Calculated properties

Crystal; Space group; Functional; Remark; Result
theta-CuAl2; I4/mcm; r2SCAN+rVV10//rev-vdW-DF2; not checked against measurements; "harmonic free energy of formation at 200 °C -0.155 eV/atom; harmonic free energy of formation at 300 °C -0.155 eV/atom; harmonic free energy of formation at 400 °C -0.154 eV/atom"
Ta6Zn7; R-3m; r2SCAN+rVV10//rev-vdW-DF2; not checked against measurements; "harmonic free energy of formation at 200 °C -0.126 eV/atom; harmonic free energy of formation at 300 °C -0.118 eV/atom; harmonic free energy of formation at 400 °C -0.110 eV/atom"
CuO; P4_2/mmc; RPBE//rev-vdW-DF2; "not checked against measurements; open d shells are described poorly without a U"; "harmonic free energy of formation at 200 °C (from solid Cu and O2 gas at 1 bar) -0.225 eV/atom; harmonic free energy of formation at 300 °C (from solid Cu and O2 gas at 1 bar) -0.180 eV/atom; harmonic free energy of formation at 400 °C (from solid Cu and O2 gas at 1 bar) -0.136 eV/atom"
MoSi2-type Ti2Zn; I4/mmm; RPBE//rev-vdW-DF2; not checked against measurements; "harmonic free energy of formation at 200 °C -0.141 eV/atom; harmonic free energy of formation at 300 °C -0.139 eV/atom; harmonic free energy of formation at 400 °C -0.136 eV/atom"
TaO2; I41/a; RPBE//rev-vdW-DF2; not checked against measurements; "harmonic free energy of formation at 200 °C (from solid Ta and O2 gas at 1 bar) -2.080 eV/atom; harmonic free energy of formation at 300 °C (from solid Ta and O2 gas at 1 bar) -2.018 eV/atom; harmonic free energy of formation at 400 °C (from solid Ta and O2 gas at 1 bar) -1.957 eV/atom"
C14 ZrAl2; P63/mmc; RPBE//rev-vdW-DF2; not checked against measurements; "harmonic free energy of formation at 200 °C -0.500 eV/atom; harmonic free energy of formation at 300 °C -0.493 eV/atom; harmonic free energy of formation at 400 °C -0.486 eV/atom"
RhZn; Pm-3m; rev-vdW-DF2; not checked against measurements; "harmonic free energy of formation at 200 °C -0.351 eV/atom; harmonic free energy of formation at 300 °C -0.347 eV/atom; harmonic free energy of formation at 400 °C -0.343 eV/atom"
IrI3; Fddd; r2SCAN+rVV10//rev-vdW-DF2; not checked against measurements; "harmonic free energy of formation at 200 °C (from solid Ir and I2 gas at 1 bar) -0.183 eV/atom; harmonic free energy of formation at 300 °C (from solid Ir and I2 gas at 1 bar) -0.121 eV/atom; harmonic free energy of formation at 400 °C (from solid Ir and I2 gas at 1 bar) -0.060 eV/atom"
NbF5; C2/m; rev-vdW-DF2; "not checked against measurements; has imaginary modes"; "harmonic free energy of formation at 200 °C (from solid Nb and F2 gas at 1 bar) -2.853 eV/atom; harmonic free energy of formation at 300 °C (from solid Nb and F2 gas at 1 bar) -2.790 eV/atom; harmonic free energy of formation at 400 °C (from solid Nb and F2 gas at 1 bar) -2.728 eV/atom"
delta-Ni2Al3; -; r2SCAN+rVV10//rev-vdW-DF2; not checked against measurements; "harmonic free energy of formation at 200 °C -0.608 eV/atom; harmonic free energy of formation at 300 °C -0.604 eV/atom; harmonic free energy of formation at 400 °C -0.600 eV/atom"
low quartz (SiO2); -; r2SCAN+rVV10//rev-vdW-DF2; not checked against measurements; "harmonic free energy of formation at 200 °C (from solid Si and O2 gas at 1 bar) -2.723 eV/atom; harmonic free energy of formation at 300 °C (from solid Si and O2 gas at 1 bar) -2.660 eV/atom; harmonic free energy of formation at 400 °C (from solid Si and O2 gas at 1 bar) -2.597 eV/atom"
PtBr3; R-3; optB88-vdW//rev-vdW-DF2; not checked against measurements; "harmonic free energy of formation at 200 °C (from solid Pt and Br2 gas at 1 bar) -0.228 eV/atom; harmonic free energy of formation at 300 °C (from solid Pt and Br2 gas at 1 bar) -0.168 eV/atom; harmonic free energy of formation at 400 °C (from solid Pt and Br2 gas at 1 bar) -0.109 eV/atom"
Zr5Si4; P41212; optB88-vdW//rev-vdW-DF2; not checked against measurements; "harmonic free energy of formation at 200 °C -0.831 eV/atom; harmonic free energy of formation at 300 °C -0.826 eV/atom; harmonic free energy of formation at 400 °C -0.822 eV/atom"
Hf5Al3; P6_3/mcm; optB88-vdW//rev-vdW-DF2; "not checked against measurements; has imaginary modes"; "harmonic free energy of formation at 200 °C -0.280 eV/atom; harmonic free energy of formation at 300 °C -0.279 eV/atom; harmonic free energy of formation at 400 °C -0.278 eV/atom"
RhF3; R-3c; rev-vdW-DF2; not checked against measurements; "harmonic free energy of formation at 200 °C (from solid Rh and F2 gas at 1 bar) -1.278 eV/atom; harmonic free energy of formation at 300 °C (from solid Rh and F2 gas at 1 bar) -1.214 eV/atom; harmonic free energy of formation at 400 °C (from solid Rh and F2 gas at 1 bar) -1.152 eV/atom"
MoF3; R-3c; r2SCAN+rVV10//rev-vdW-DF2; "not checked against measurements; has imaginary modes; open d shells are described poorly without a U"; "harmonic free energy of formation at 200 °C (from solid Mo and F2 gas at 1 bar) -2.319 eV/atom; harmonic free energy of formation at 300 °C (from solid Mo and F2 gas at 1 bar) -2.262 eV/atom; harmonic free energy of formation at 400 °C (from solid Mo and F2 gas at 1 bar) -2.206 eV/atom"
α-WCl6; -; RPBE//rev-vdW-DF2; "not checked against measurements; has imaginary modes"; "harmonic free energy of formation at 200 °C (from solid W and Cl2 gas at 1 bar) -0.461 eV/atom; harmonic free energy of formation at 300 °C (from solid W and Cl2 gas at 1 bar) -0.397 eV/atom; harmonic free energy of formation at 400 °C (from solid W and Cl2 gas at 1 bar) -0.334 eV/atom"
WB4; P6_3/mmc; optB88-vdW//rev-vdW-DF2; not checked against measurements; "harmonic free energy of formation at 200 °C -0.219 eV/atom; harmonic free energy of formation at 300 °C -0.219 eV/atom; harmonic free energy of formation at 400 °C -0.219 eV/atom"
tetragonal Mo5Si3; I4/mcm; r2SCAN+rVV10//rev-vdW-DF2; not checked against measurements; "harmonic free energy of formation at 200 °C -0.413 eV/atom; harmonic free energy of formation at 300 °C -0.414 eV/atom; harmonic free energy of formation at 400 °C -0.414 eV/atom"
Mo2N; I41/amd; RPBE//rev-vdW-DF2; "not checked against measurements; has imaginary modes"; "harmonic free energy of formation at 200 °C (from solid Mo and N2 gas at 1 bar) -0.025 eV/atom; harmonic free energy of formation at 300 °C (from solid Mo and N2 gas at 1 bar) 0.000 eV/atom; harmonic free energy of formation at 400 °C (from solid Mo and N2 gas at 1 bar) 0.025 eV/atom"
rock-salt HfN; -; RPBE//rev-vdW-DF2; not checked against measurements; "harmonic free energy of formation at 200 °C (from solid Hf and N2 gas at 1 bar) -1.233 eV/atom; harmonic free energy of formation at 300 °C (from solid Hf and N2 gas at 1 bar) -1.186 eV/atom; harmonic free energy of formation at 400 °C (from solid Hf and N2 gas at 1 bar) -1.140 eV/atom"
Sc2C3; I-43d; RPBE//rev-vdW-DF2; "not checked against measurements; has imaginary modes"; "harmonic free energy of formation at 200 °C -0.304 eV/atom; harmonic free energy of formation at 300 °C -0.310 eV/atom; harmonic free energy of formation at 400 °C -0.317 eV/atom"
B2 RuSi; -; optB88-vdW//rev-vdW-DF2; not checked against measurements; "harmonic free energy of formation at 200 °C -0.483 eV/atom; harmonic free energy of formation at 300 °C -0.484 eV/atom; harmonic free energy of formation at 400 °C -0.485 eV/atom"
Ti6O; P-31c; optB88-vdW//rev-vdW-DF2; not checked against measurements; "harmonic free energy of formation at 200 °C (from solid Ti and O2 gas at 1 bar) -0.803 eV/atom; harmonic free energy of formation at 300 °C (from solid Ti and O2 gas at 1 bar) -0.786 eV/atom; harmonic free energy of formation at 400 °C (from solid Ti and O2 gas at 1 bar) -0.770 eV/atom"